Calculated properties

With DFT (LDA), we obtain for orthorhombic LaGaO3 an isotropic shear modulus of 86.1 GPa, an isotropic modulus of elasticity E of 224 GPa, a ν_iso of 0.301, an elastic stiffness constant C11 of 288 GPa, an elastic stiffness constant C12 of 110 GPa and an elastic stiffness constant C13 of 129 GPa.